First-principles data

[WC] YLaSe2 (space group P4/mmm) (remark: doubtful: it includes the strain energy of another functional's geometry): energy of mixing from LaSe and YSe in the Fm-3m structure = 38.54 meV/atom